DFT results

Calculations on L21 AlNi2V with PET-OMat-S (machine-learned potential) yield a G_Hill of 53.73 GPa, a VRH Young's modulus of 146.6 GPa, an elastic constant C11 of 205.8 GPa, an elastic constant C12 of 166.9 GPa, an elastic constant C44 of 103.0 GPa and a ν_VRH of 0.364.
With PET-OMat-S (machine-learned potential), we obtain for Mg2Pt9Ru [P4/mmm] a G_Hill of 78.67 GPa, a VRH Young's modulus of 208.2 GPa, an elastic constant C11 of 271.1 GPa, an elastic constant C12 of 165.1 GPa, an elastic constant C13 of 156.0 GPa and an elastic constant C33 of 273.1 GPa.
Calculations on CoIr2Ta [Amm2] (lattice fixed to that of MoIr2Co) with MACE-MPA-0 (machine-learned potential) yield a G_Hill of 163.6 GPa, a VRH Young's modulus of 431.6 GPa, a ν_VRH of 0.320, an isotropic aggregate V_P of 5.712 km s⁻¹, a speed of sound (shear waves, polycrystal) of 2.942 km s⁻¹ and an elastic-constant Debye temperature T_D of 409.8 K.
Calculations on AuSb3Sn2 [Cc] with PET-OMat-S (machine-learned potential) yield a G_Hill of 12.81 GPa, a VRH Young's modulus of 34.75 GPa, a ν_VRH of 0.356, an isotropic aggregate V_P of 3.020 km s⁻¹, a speed of sound (shear waves, polycrystal) of 1.428 km s⁻¹ and an elastic-constant Debye temperature T_D of 145.9 K.
Calculations on MgPb2Sn2Te5 [R3m] with PET-OMAD-S (machine-learned potential) yield a G_Hill of 20.24 GPa, a VRH Young's modulus of 52.15 GPa, an elastic constant C11 of 65.28 GPa, an elastic constant C12 of 22.57 GPa, an elastic constant C13 of 34.30 GPa and an elastic constant C33 of 57.10 GPa.
With GGA-PBEsol, we obtain for Cd3PbTe4 [P-43m] a G_Hill of 4.61 GPa, a VRH Young's modulus of 13.27 GPa, an elastic constant C11 of 44.11 GPa, an elastic constant C12 of 33.19 GPa and an elastic constant C44 of 4.11 GPa.
Calculations on CaMgAl4 [F-43m] with MACE-MPA-0 (machine-learned potential) yield a G_Hill of 26.69 GPa, a VRH Young's modulus of 69.39 GPa, an elastic constant C11 of 89.59 GPa, an elastic constant C12 of 41.85 GPa, an elastic constant C44 of 28.76 GPa and a ν_VRH of 0.300.
With PET-OMat-S (machine-learned potential), we obtain for In5HfN6 [C2/m] a G_Hill of 67.95 GPa, a VRH Young's modulus of 177.1 GPa, a ν_VRH of 0.303, an isotropic aggregate V_P of 5.239 km s⁻¹, a speed of sound (shear waves, polycrystal) of 2.787 km s⁻¹ and an elastic-constant Debye temperature T_D of 392.0 K.
Calculations on B4Mo3Pt [Pmmm] with PET-OMat-S (machine-learned potential) yield a G_Hill of 116.9 GPa, a VRH Young's modulus of 307.2 GPa, a ν_VRH of 0.315, an isotropic aggregate V_P of 6.431 km s⁻¹, a speed of sound (shear waves, polycrystal) of 3.345 km s⁻¹ and an elastic-constant Debye temperature T_D of 509.6 K.
With MACE-MPA-0 (machine-learned potential), we obtain for Al3CoPt2 [P4/mmm] a G_Hill of 63.14 GPa, a VRH Young's modulus of 171.8 GPa, an elastic constant C11 of 284.2 GPa, an elastic constant C12 of 149.0 GPa, an elastic constant C13 of 184.1 GPa and an elastic constant C33 of 243.4 GPa.
Calculations on Al7As4Sb3 [R3] with SevenNet-l3i5 (machine-learned potential) yield a G_Hill of 24.45 GPa, a VRH Young's modulus of 64.51 GPa, an elastic constant C11 of 94.86 GPa, an elastic constant C12 of 43.28 GPa, an elastic constant C13 of 39.85 GPa and an elastic constant C33 of 99.38 GPa.
With SevenNet-l3i5 (machine-learned potential), we obtain for AlGaNi2Sn [P21/m] a G_Hill of 31.32 GPa, a VRH Young's modulus of 86.27 GPa, a highest Γ-point phonon frequency of the simulation cell of 290.0 cm-1, an energy relative to the P2/m ordering of 0.071 meV per atom, a ν_VRH of 0.377 and an isotropic aggregate V_P of 4.699 km s⁻¹.